Ti2TaCo3 (P4/mmm); r2SCAN; 450 nm reflectance 52 %; 550 nm reflectance 48 %; 633 nm reflectance 48 %; 650 nm reflectance 48 %